Task: estimate the PBEsol result for orthorhombic VHfS4 (space group No. 65).
Answer: average volume per atom 20 Å³ per atom

Task: estimate the MACE-MPA-0 (machine-learned potential) result for LaYAl2O6 (space group Imm2) (remark: without LO-TO splitting).
Answer: highest Γ-point phonon frequency 725 cm-1

Q: What does GW (G₀W₀@PBEsol) give for Y3InN4 (space group Cmmm)?
A: The calculated band gap is 1.5 eV.

Q: What does PBE give for GaAlO3 (space group R3)?
A: The effective mass of electrons is 0.32 m_0.